r2SCAN gives MnGe2O6 (No. 60) a magnetic moment of 0.0 μ_B/atom.
r2SCAN gives Sr3InN3 (No. 176) a magnetic moment of 0.0 μ_B/atom.